compound	space group	case	method	remark	result
MoSi5C6	P3m1	antimony dopant on a silicon site (Sb(Si)) (site 4 of 5), 1 in 20	DFT (PBEsol)	-	N(E) within ~0.4 eV of EF 0.217 states/eV per atom
V3Cr5	Im-3m	-	DFT (r2SCAN)	-	N(E) within ~0.4 eV of EF 0.764 states/eV per atom
Sc5YC2	C2/m	-	DFT (PBEsol)	doubtful: it relaxed to a cell whose proportions differ from the given one's by over 8%	N(E) within ~0.4 eV of EF 1.078 states/eV per atom; GH 46.86 GPa; E_Hill 115.7 GPa; highest zone-center phonon frequency of the computed cell 499.0 cm⁻¹; mixing energy relative to Y3C and Sc3C in the Immm structure 14.74 meV atom⁻¹; Poisson's ratio νH in the Hill approximation 0.234
Ti3GaC	Cmmm	neutral Ga interstitial, 30-atom cell	BEEF-vdW	doubtful: the average over energy may be far from the value at the Fermi level itself, and can even change the other way	N(E) within ~0.4 eV of EF 0.674 states/eV per atom
Zn2Pd4Pt2TaSc7	Cm	close pair	hybrid DFT (HSE06)	-	N(E) within ~0.4 eV of EF 0.544 states/eV per atom
beta-Nb2C	P-31m	-	vdW-DF3-opt2	-	N(E) within ~0.4 eV of EF 0.509 states/eV per atom
Zr2Hf	P-62m	tantalum dopant on a zirconium site (Ta(Zr)) (next to 6 Hf and 6 Zr), 1 in 24	hybrid DFT (HSE06)	-	N(E) within ~0.4 eV of EF 0.721 states/eV per atom
NiMoAs	P-62m	-	DFT (r2SCAN)	-	N(E) within ~0.4 eV of EF 0.677 states/eV per atom